Simulation summary

Calculations on Ti3Hg2B4 (space group Immm) with r²SCAN yield a G-modulus of 58 GPa and a Young's modulus of elasticity of 150 GPa.

With r²SCAN, we obtain for CrCoB (space group Pnma, orthorhombic) a G-modulus of 155 GPa and a Young's modulus of elasticity of 377 GPa.